{"compound": "stannite Cu2CdSiTe4", "space_group": "I-42m", "method": "r2SCAN meta-GGA", "lowest optical phonon frequency at Γ (imaginary shown as negative) [cm-1]": 44.70, "lattice thermal conductivity at 300 K, averaged over x, y and z [W/mK]": 5.202, "in-plane (⊥ c) lattice thermal conductivity at 300 K [W/mK]": 5.494, "c-axis phonon thermal conductivity κ_ph at T = 300 K [W/mK]": 4.617, "Tr(κ_L)/3 at 300 K with zero isotopic mass variance [W/mK]": 5.303}
{"compound": "AuInO2", "space_group": "R-3m", "method": "HSE06 hybrid DFT", "remark": "without LO-TO splitting", "ω_max(Γ) [cm-1]": 654}
{"compound": "ScCuOS", "space_group": "P4/nmm", "method": "r2SCAN meta-GGA", "remark": "without LO-TO splitting", "ω_max(Γ) [cm-1]": 592}
{"compound": "Ti2MoGa", "space_group": "P4/mmm", "system": "same cell size and shape as Ti2MoAl", "method": "SCAN+rVV10", "density of electronic states g(E) within roughly 0.2 eV on either side of the Fermi level [states/eV per atom]": 0.649, "average Fermi velocity [10⁵ m/s]": 3.690}
{"compound": "PtPd2", "space_group": "P-3m1", "method": "MACE-MPA-0 (machine-learned potential)", "volume [Å³/atom]": 15.5}
{"compound": "ScPd2Ga2", "space_group": "P-3m1", "method": "r2SCAN meta-GGA", "300 K lattice-scattering resistivity in the basal plane [μΩ cm]": 21.39, "ρ_ph(300 K) along c [μΩ cm]": 8.044, "electron-phonon coupling strength λ": 0.324, "conduction-electron mean free path at 300 K [nm]": 11.56}
{"compound": "MgSnTe2", "space_group": "P3m1", "method": "BEEF-vdW", "lowest optical phonon frequency at Γ (imaginary shown as negative) [cm-1]": 41.25}
{"compound": "PrMn2SiGe", "space_group": "Cmcm", "method": "DFT (PBEsol)", "density of electronic states g(E) within roughly 0.2 eV on either side of the Fermi level [states/eV per atom]": 1.436, "spin polarization around the Fermi energy [%]": 62.85, "largest local spin magnetic moment μ_spin [μ_B]": 1.780}
{"compound": "SbTe3", "space_group": "P4/mmm", "method": "N12", "volume [Å³/atom]": 30.8}
{"compound": "Zr8In", "space_group": "I4/mmm", "method": "r2SCAN meta-GGA", "lowest optical phonon frequency at Γ (imaginary shown as negative) [cm-1]": 80.58}
{"compound": "Pd2CuIn", "space_group": "I4/mmm", "method": "mBEEF", "volume [Å³/atom]": 15.1}
{"compound": "P4SeS", "space_group": "P-1", "method": "DFT-LDA", "volume [Å³/atom]": 19.1}
{"compound": "FrLiCuPo2", "space_group": "I-4m2", "method": "r2SCAN meta-GGA", "density of electronic states g(E) within roughly 0.4 eV on either side of the Fermi level [states/eV per atom]": 0.512, "ω_max(Γ) of the simulation cell [cm-1]": 339.0}
{"compound": "Hg3Se2Te", "space_group": "C222", "method": "r2SCAN meta-GGA", "volume [Å³/atom]": 31.5}
{"compound": "calcium nitride bromide", "space_group": "R-3m", "method": "r2SCAN meta-GGA", "volume [Å³/atom]": 20.5}
{"compound": "Ba2SrCaSe4", "space_group": "P2/m", "method": "DFT (PBEsol)", "heat of formation [eV/atom]": -2.04}